DFT results

Compound; Space group; Method; Result
KGa2VO6; C2/c; DFT (r2SCAN); "electric field gradient (EFG) Vzz at potassium nuclei 1.88 ×10²¹ V/m²; K-site field-gradient asymmetry parameter 0.64; K quadrupolar coupling magnitude 2.74 MHz; max. NQR freq. (K) 1.46 MHz; electric field gradient (EFG) Vzz at gallium nuclei -3.30 ×10²¹ V/m²; Ga-site field-gradient asymmetry parameter 0.85"
BaSr2(AsO4)2; R-3m; DFT (r2SCAN); "electric field gradient (EFG) Vzz at barium nuclei -21.9 ×10²¹ V/m²; Ba-site field-gradient asymmetry parameter 0.00; Ba quadrupolar coupling magnitude 125 MHz; max. NQR freq. (Ba) 62.4 MHz; electric field gradient (EFG) Vzz at strontium nuclei -5.09 ×10²¹ V/m²; Sr-site field-gradient asymmetry parameter 0.00"
ordered Hg0.5Zn0.5Te; P-4m2; r2SCAN+rVV10; "electric field gradient (EFG) Vzz at zinc nuclei 1.14 ×10²¹ V/m²; Zn-site field-gradient asymmetry parameter 0.00; Zn quadrupolar coupling magnitude 3.37 MHz; max. NQR freq. (Zn) 1.01 MHz; electric field gradient (EFG) Vzz at tellurium nuclei -3.78 ×10²¹ V/m²; Te-site field-gradient asymmetry parameter 0.32"
Ag3Te2Cl; P-1; r2SCAN+rVV10; "electric field gradient (EFG) Vzz at chlorine nuclei -3.78 ×10²¹ V/m²; Cl-site field-gradient asymmetry parameter 0.72; Cl quadrupolar coupling magnitude 7.47 MHz; max. NQR freq. (Cl) 4.05 MHz"
Sc4Mg3Co2; P2/m; DFT (r2SCAN); "electric field gradient (EFG) Vzz at cobalt nuclei 3.01 ×10²¹ V/m²; Co-site field-gradient asymmetry parameter 0.97; Co quadrupolar coupling magnitude 30.6 MHz; max. NQR freq. (Co) 5.89 MHz"
RhPd2Sb4; C2/m; DFT (r2SCAN); "electric field gradient (EFG) Vzz at rhodium nuclei -2.21 ×10²¹ V/m²; Rh-site field-gradient asymmetry parameter 0.80; electric field gradient (EFG) Vzz at palladium nuclei -2.59 ×10²¹ V/m²; Pd-site field-gradient asymmetry parameter 0.78; Pd quadrupolar coupling magnitude 41.3 MHz; max. NQR freq. (Pd) 11.3 MHz"
TiVCrFe; P4mm; DFT (r2SCAN); "electric field gradient (EFG) Vzz at titanium nuclei 0.47 ×10²¹ V/m²; Ti-site field-gradient asymmetry parameter 0.00; Ti quadrupolar coupling magnitude 2.83 MHz; max. NQR freq. (Ti) 0.607 MHz; electric field gradient (EFG) Vzz at vanadium nuclei 0.02 ×10²¹ V/m²; electric field gradient (EFG) Vzz at chromium nuclei 2.38 ×10²¹ V/m²"
Y4CP; C2/c; r2SCAN+rVV10; "electric field gradient (EFG) Vzz at carbon nuclei -0.18 ×10²¹ V/m²; C-site field-gradient asymmetry parameter 0.07; electric field gradient (EFG) Vzz at phosphorus nuclei -1.81 ×10²¹ V/m²; P-site field-gradient asymmetry parameter 0.50"
La3SbP2; Immm; r2SCAN+rVV10; "electric field gradient (EFG) Vzz at antimony nuclei -2.16 ×10²¹ V/m²; Sb-site field-gradient asymmetry parameter 0.66; Sb quadrupolar coupling magnitude 28.3 MHz; max. NQR freq. (Sb) 7.92 MHz; electric field gradient (EFG) Vzz at phosphorus nuclei 0.90 ×10²¹ V/m²; P-site field-gradient asymmetry parameter 0.10"
Bi4ZnO9; P2/c; DFT (r2SCAN); "electric field gradient (EFG) Vzz at zinc nuclei -5.48 ×10²¹ V/m²; Zn-site field-gradient asymmetry parameter 0.21; Zn quadrupolar coupling magnitude 16.2 MHz; max. NQR freq. (Zn) 4.81 MHz"
La2FeCo3; Cmcm; DFT (r2SCAN); "electric field gradient (EFG) Vzz at lanthanum nuclei -6.87 ×10²¹ V/m²; La-site field-gradient asymmetry parameter 0.17; La quadrupolar coupling magnitude 34.2 MHz; max. NQR freq. (La) 7.31 MHz; electric field gradient (EFG) Vzz at iron nuclei -4.14 ×10²¹ V/m²; Fe-site field-gradient asymmetry parameter 0.62"
Ni5Ga; Cmmm; DFT (r2SCAN); "electric field gradient (EFG) Vzz at gallium nuclei -0.36 ×10²¹ V/m²; Ga-site field-gradient asymmetry parameter 0.73; Ga quadrupolar coupling magnitude 1.49 MHz; max. NQR freq. (Ga) 0.809 MHz"
Zr6NiSb2; P-62m; DFT (r2SCAN); "electric field gradient (EFG) Vzz at nickel nuclei 6.68 ×10²¹ V/m²; Ni-site field-gradient asymmetry parameter 0.00; Ni quadrupolar coupling magnitude 26.2 MHz; max. NQR freq. (Ni) 13.1 MHz; electric field gradient (EFG) Vzz at antimony nuclei 1.70 ×10²¹ V/m²; Sb-site field-gradient asymmetry parameter 0.00"
orthorhombic-I ZrO2; Pbca; DFT (r2SCAN); "electric field gradient (EFG) Vzz at zirconium nuclei 5.17 ×10²¹ V/m²; Zr-site field-gradient asymmetry parameter 0.13; Zr quadrupolar coupling magnitude 22.0 MHz; max. NQR freq. (Zr) 6.58 MHz"
Y2Ir2ZnAl; Ibam; DFT (r2SCAN); "electric field gradient (EFG) Vzz at yttrium nuclei 2.59 ×10²¹ V/m²; Y-site field-gradient asymmetry parameter 0.09; electric field gradient (EFG) Vzz at zinc nuclei 2.14 ×10²¹ V/m²; Zn-site field-gradient asymmetry parameter 0.99; Zn quadrupolar coupling magnitude 6.31 MHz; max. NQR freq. (Zn) 1.67 MHz"
ScHfNi2Sb2; I-42d; DFT (r2SCAN); "electric field gradient (EFG) Vzz at antimony nuclei -1.35 ×10²¹ V/m²; Sb-site field-gradient asymmetry parameter 0.66; Sb quadrupolar coupling magnitude 17.7 MHz; max. NQR freq. (Sb) 4.95 MHz"